DFT results

## single Cu adatom at an A-type step on Cu(111) with 50% Ta in the edge row, at every other site
transition-state theory on RPBE with r²SCAN+rVV10's prefactor results
remark: the same calculation in r2SCAN+rVV10 missed its lab check on barriers; the added element's arrangement is assumed; the prefactor is assumed, and may be tenfold off
rate per path of descending the step by exchange (25 °C): 1.3e+10 s⁻¹
rate per path of descending the step by exchange (100 °C): 3.6e+10 s⁻¹

## amorphous InGaZnO4 of low density (5.24 g/cm³), O atom (bonded to 1 In, 1 Ga and 1 Zn; 3.62 Å from the defect) at an O vacancy holding two H (charge 0; as two H on metals; the missing O was bonded to 2 In and 2 Zn; nearest metals Zn at 2.1 Å, In at 2.2 Å, Zn at 2.6 Å, In at 3.2 Å and Ga at 3.4 Å)
DFT (r2SCAN) results
remark: such values missed their lab check; a learned potential made the glass; includes a lasting rearrangement of the glass
quadrupole coupling C_Q of ¹⁷O: 5.76 MHz
field-gradient asymmetry η: 0.34